crystal	symmetry	system	method	remark	relative total energy (P$\bar{3}$m1 phase taken as zero) [meV per atom]
hexagonal ordered Si$_{0.5}$Sn$_{0.5}$	P6$_3$/mmc, hexagonal	-	revTPSS	doubtful: it includes the strain energy of another functional's geometry	59.00
orthorhombic TiTa	Cmmm, orthorhombic	-	DFT-PBE	doubtful: it includes the strain energy of another functional's geometry	-86.25
hexagonal nickel monosulfide	-	started as P63/mmc	DFT-PBEsol	doubtful: it includes the strain energy of another functional's geometry	-0.03
rhombohedral ordered Ta$_{0.5}$Nb$_{0.5}$C	R$\bar{3}$m, rhombohedral	-	AM05	doubtful: it includes the strain energy of another functional's geometry	-2.22
rhombohedral ReRu	R$\bar{3}$m, rhombohedral	-	SevenNet-l3i5 (machine-learned potential)	-	22.70